Simulation summary

| crystal | functional | remark | result |
|---|---|---|---|
| the reaction MoO2(C2H4)Cl* → MoO2Cl* + C2H4* on Mo(110) | rev-vdW-DF2 | - | Mo-C distance in the transition state (breaking bond) 2.61 Å; magnitude of the transition state's imaginary frequency (rigid slab) 82 cm-1; net Bader charge on the adsorbate in the transition state -2.15 e; zero-point correction to the forward barrier -0.01 eV |
| *Mo(CO)₄ → *Mo(CO)₃ + *CO on β-Mo₂N(001) (Mo/N-terminated) | rev-vdW-DF2 | the saddle has no imaginary mode on a rigid slab | Mo-C distance in the transition state (breaking bond) 2.63 Å; net Bader charge on the adsorbate in the transition state -2.25 e; zero-point correction to the forward barrier -0.02 eV |
| the reaction Mo(cyclo[CCHCHCHCHCH])(C6H6)* → Mo(C6H6)* + cyclo[CCHCHCHCHCH]* on Si-terminated hexagonal MoSi2(10-11) | rev-vdW-DF2 | - | Mo-C distance in the transition state (breaking bond) 2.79 Å; magnitude of the transition state's imaginary frequency (rigid slab) 93 cm-1; net Bader charge on the adsorbate in the transition state -0.24 e; zero-point correction to the forward barrier -0.01 eV |